DFT results

- Sc2P3N7 in P-421m, (201) surface: r²SCAN surface energy 1.81 J/m²
- ZrMnNi$_4$ in F$\bar{4}$3m, (210) face: r²SCAN surface energy 2.41 J/m²
- La32NTe23 in I-4, (100) surface: r²SCAN+rVV10 surface energy 0.89 J/m²
- D019 WIr$_3$ in P6$_3$/mmc, (0001) face: r²SCAN surface energy 2.78 J/m²
- Hf5Ge3Si in P63/mcm, (10-11) surface: r²SCAN surface energy 1.94 J/m²
- In2Ta4O11 in R-3c, (01-12) surface: r²SCAN surface energy 0.81 J/m²
- RuAuAl2 in P4/mmm, (103) surface: r²SCAN surface energy 1.55 J/m²
- MnNi$_2$Pt$_3$ in P4/mmm, (102) face: r²SCAN surface energy 2.23 J/m²
- CaBiO2Cl in I4mm, (100) surface: r²SCAN+rVV10 surface energy 1.04 J/m²
- MgAl6GeP8 in Pmn21, (010) surface: r²SCAN surface energy 0.76 J/m²
- SrCaLaCu$_2$ZnSi$_3$ in P6$_3$mc, (10$\bar{1}$3) face: r²SCAN surface energy 1.16 J/m²
- Li8Ag32AuF39 in P4, (101) surface: r²SCAN (remark: perhaps lowered by a distortion) surface energy 0.48 J/m²
- Ca$_3$GaO in Pm$\bar{3}$m, (110) face: r²SCAN surface energy 0.80 J/m²
- SrCaSiO$_4$ (calcium strontium orthosilicate) in Pnma, (101) face: r²SCAN surface energy 1.17 J/m²
- TiSi in Cmcm, (001) surface: r²SCAN surface energy 1.97 J/m²
- Sr$_6$Hf$_4$Ti$_5$O$_{24}$ in Cm, (010) face: r²SCAN surface energy 1.06 J/m²
- olivine-type Ca$_2$SnS$_4$, (010) face: r²SCAN surface energy 0.56 J/m²
- SrZn12 in Fm-3c, (221) surface: r²SCAN surface energy 1.15 J/m²
- In$_4$GeS$_3$ in I4/mmm, (001) face: r²SCAN surface energy 0.34 J/m²
- Ca$_2$PbZrO$_6$ in P2$_1$/c, (001) face: r²SCAN surface energy 1.24 J/m²
- Ni6GaTe8Br3 in P-3m1, (0001) surface: r²SCAN+rVV10 surface energy 0.07 J/m²
- perovskite praseodymium scandate, (121) face: r²SCAN surface energy 1.33 J/m²
- NiIn$_{14}$Ge$_6$S$_{28}$ in P$\bar{1}$, (011) face: r²SCAN (remark: perhaps lowered by a distortion) surface energy 0.21 J/m²
- ScGe6Te2 in R-3m, (0001) surface: r²SCAN surface energy 0.05 J/m²
- YIrH$_6$ in R$\bar{3}$m, (01$\bar{1}$2) face: r²SCAN surface energy 0.37 J/m²
- Ac$_2$MgHfTe$_6$ in P2$_1$/c, (010) face: r²SCAN+rVV10 surface energy 0.56 J/m²
- CsNaMoO$_4$ in F$\bar{4}$3m, (110) face: r²SCAN+rVV10 (remark: perhaps lowered by a distortion) surface energy 0.21 J/m²
- La$_3$ScS in P4/nmm, (001) face: r²SCAN+rVV10 surface energy 0.73 J/m²
- RbCuAu$_4$ in P$\bar{6}$m2, (10$\bar{1}$0) face: r²SCAN surface energy 0.69 J/m²
- Ca$_2$TiO$_4$ in I4/mmm, (110) face: r²SCAN+rVV10 surface energy 1.12 J/m²
- half-Heusler titanium nickel tin, (331) face, nonmagnetic calculation: r²SCAN (remark: may be polar) surface energy 2.09 J/m²
- Tl$_5$Te$_3$ in I4/mcm, (001) face: r²SCAN+rVV10 surface energy 0.34 J/m²